3R delafossite CuO2Y, ε_biax = +2% in the (11-20) plane | MACE-MPA-0 (machine-learned potential) | E_strain 9.090 meV per atom | average in-plane stress (σxx + σyy)/2 (tensile > 0) 4.554 GPa
GaInTe2 [I4/mcm, tetragonal], uniaxial strain ε = -1.5% along [100] | r2SCAN | E_strain 0.789 meV per atom | applied uniaxial stress (σ > 0 for tension) -0.463 GPa
Be4O3S [Amm2, orthorhombic], under biaxial strain of +2% in the (001) plane, other dimensions fixed | r2SCAN | E_strain 8.294 meV per atom | average in-plane stress (σxx + σyy)/2 (tensile > 0) 7.163 GPa
BaCaMgTe3 [Cmcm, orthorhombic], ε_biax = +3% in the (100) plane | PBEsol | E_strain 7.710 meV per atom | average in-plane stress (σxx + σyy)/2 (tensile > 0) 1.177 GPa